First-principles data

gas-phase silylation WH2Cp2 + SiH2Cl2 → WH(SiHCl2)Cp2 + H2
functional: r2SCAN-D4//ωB97X-D3(BJ)
remark: not checked against measurements
activation enthalpy at 298 K (from separated reactants, singlet path): 128.0 kJ/mol

the aqueous cleavage of the Ge-Si bond of GeH(SiH3)F-SiH3 (a cluster model of SiGe) by OH⁻, 3 further explicit waters, etchant at 1 mol/L, associative path
functional: LC-ωPBE-D3(BJ)/SMD//B3LYP-D4
remark: this method missed its lab check; the change with temperature is unreliable; rough, as its top isn't a saddle; a lower path may exist; ωB97M-V's barriers for Ge and SiGe are far above those from measured etch rates
log10 of the Eyring rate per bond in s⁻¹ (80 °C, 1 mol/L of etchant): -13.2

Ge(110) surface with each topmost Ge atom bonded to one H atom, etch step (*Ge)(*GeH)GeF2 + F2(g) → (*Ge)GeF3 + *GeHF (F2 breaking the Ge-Ge chain bond; once the site has reacted with 1 HF), in-plane cell area of 1.36 nm²
functional: RPBE//r2SCAN+rVV10
remark: not checked against measurements
reaction energy (from the separated reactants to the product): -4.83 eV
reaction energy (from the separated reactants to the product, at the best site found): -5.06 eV

wurtzite GaN doped with 33.3% Sc on the cation sites, (0001) film, biaxial strain ε = +3%, one quasi-random cation arrangement in a Ga$_{32}$Sc$_{16}$N$_{48}$ cell
functional: r2SCAN+rVV10
remark: not checked against measurements
lattice constant a: 3.398 Å
lattice constant c: 5.010 Å

a free-standing (112) film of 8 cation layers cut from tetragonal (P42/nmc) HfO2, indexed on a 3.6 × 3.6 × 5.2 Å cell, with 1 × (O added as a peroxide) on each face per 36 Å² cell
functional: r2SCAN+rVV10
remark: not checked against measurements
mean bond length of O bound to 3 cations (at the face with the higher vacuum level): 2.10 Å
mean Bader charge of O bound to 3 cations (at the face with the higher vacuum level): -1.30 e
mean bond length of peroxide O bound to 1 cation (at the face with the higher vacuum level): 1.99 Å
mean Bader charge of peroxide O bound to 1 cation (at the face with the higher vacuum level): -0.62 e

molybdenum in place of an hafnium atom in amorphous Hf$_{41}$Si$_{11}$N$_{48}$, arithmetic mean over sites
functional: r2SCAN
remark: not checked against measurements; a learned potential made the glass; the electronic state varies in some hops; some hops differ from the host atom's; sites were chosen for an easy hop of the host's atom
activation energy of the vacancy hop relative to Hf's own (barrier difference less binding): 0.15 eV

H$_2$ adsorbed on a (0001) ruthenium surface already carrying 2.5 ethylcyclopentadienyl ligands per square nanometer, A = 1.59 nm²
functional: optB88-vdW//rev-vdW-DF2
remark: the same calculation in rev-vdW-DF2 missed its lab check on clean surfaces; an adsorbed state may be short-lived; only a state on top of the layer, and a chemisorbed one may have been missed
adsorption energy (negative if bound): -0.14 eV

hydrogenated amorphous SiC with 42 atomic percent hydrogen (simulated as Si$_{40}$C$_{44}$H$_{60}$), reaction Si-Si + H2O → Si-OH + H-Si of one molecule with one Si-Si bond, at one 2.39 Å bond picked for a low transition state, with the attacked Si bonded to 2 C and 2 Si, and the leaving Si to 1 H, 2 C and 1 Si at angles of 98°, 116° and 116° to the bond, with the molecule beside it, before it reacts
functional: r2SCAN+rVV10
remark: the glass is a bond-switching model
Bader charge of the attacked Si: 1.68 e
Bader charge of the leaving Si: 2.00 e
Bader charge of the molecule's O: -1.25 e
Bader charge of the transferred H: 0.62 e

low-density a-InGaZnO$_4$ (ρ = 5.24 g/cm³), O atom (neighbours Ga at 1.84 Å (which has 4 O), Zn at 1.90 Å (4 O), In at 2.09 Å (5 O); 3.32 Å from the defect) at an O vacancy holding one H (charge -1; as H on metal; the missing O was bonded to 1 In, 1 Ga and 1 Zn; nearest metals Zn at 1.5 Å, Ga at 1.9 Å, In at 2.2 Å, Zn at 2.7 Å and In at 3.1 Å)
functional: LAK ΔSCF on r2SCAN geometries
remark: not checked against measurements; a learned potential made the glass; metals trap two of the electrons, and in HSE06 such forms are almost never as stable as charge +1; without the cell's charged background, about 0.2 eV higher per unit of positive charge
core-level O 1s binding-energy shift (relative to its element's mean in the defect-free film): 0.06 eV

aqueous species Co(C$_5$H$_7$O$_2$)(H$_2$O)$_4$²⁺, octahedral, quintet, ligand bound by 2 carbonyl O; ligand, in any protonation state: acetylacetonate
functional: ωB97M-V/SMD//B3LYP-D4 with no outer waters
remark: a ligand is largely a radical, so the oxidation state is only formal
HOMO energy: -10.400 eV
LUMO energy (may be a diffuse state): -2.742 eV
continuum solvation energy: -807.2 kJ/mol
dipole moment (about the center of mass): 4.63 D

reaction C6H6* → CHCHCHCHCHCH* on Cu(111)
functional: RPBE//rev-vdW-DF2
remark: the reactant is unbound in this method, so this means little
activation barrier from the adsorbed reactant: 2.77 eV

two-atom system of uncharged Hf and Ta in free space, for the lowest-energy unrestricted determinant found
functional: scalar-relativistic r2SCAN
remark: spin-contaminated, so the true ground state's may differ
net number of unpaired spins (1.8 Å apart): 1

wurtzite Al$_{0.67}$Sc$_{0.33}$N doped with 8.33% La on the cation sites, zero stress, one Al$_{28}$Sc$_{16}$La$_4$N$_{48}$ special quasirandom structure (SQS)
functional: r2SCAN+rVV10
longitudinal sound speed along c at open circuit: 8.19 km/s

Si (elemental silicon) [Fd$\bar{3}$m], ordered alloy with arsenic at a site fraction x = 1/8 on the silicon sublattice, P$\bar{4}$3m Si$_7$As cell, zero net charge, (111)[11$\bar{2}$] shear deformation with all other strains free to relax
functional: r2SCAN
strain energy (at 1.4% shear strain): 0.4 meV/atom
strain energy (at 3.5% shear strain): 2.2 meV/atom
strain energy (at 7% shear strain): 7.4 meV/atom
strain energy (at 10.5% shear strain): 15.4 meV/atom
strain energy (at 14% shear strain): 25.7 meV/atom
strain energy (at 17.5% shear strain): 39.3 meV/atom

Ru atom inserted into amorphous In$_2$O$_3$, averaged over the lowest-energy site in each cell
functional: DD-PBE0 on r2SCAN geometries
remark: not checked against measurements; a learned potential made the glass; charge or spin leaves the guest in some cells; an electronic state is unsure; a charge between them is left out, as it didn't stay on the guest
transition level above valence band (+4/0): 2.27 eV

Mo [Im-3m], free-standing 1.1 nm thick (100) film, 7 atomic layers, with 10.1 Cl atoms/nm² adsorbed in an ordered layer on the top face, 300 K, current along [001], by projection on atomic spheres
functional: r2SCAN
remark: its moments are unsure; the adsorbed atoms are so close that they probably repel and overlap; a lower magnetic state may have been missed
share of the ballistic conductance (on the adsorbed Cl): 1.5 %
share of the ballistic conductance (layer 1 from the top): 23.5 %
share of the ballistic conductance (layer 2 from the top): 6.1 %
share of the ballistic conductance (layer 3 from the top): 9.7 %
share of the ballistic conductance (layer 4 from the top): 6.6 %
share of the ballistic conductance (layer 5 from the top): 13.4 %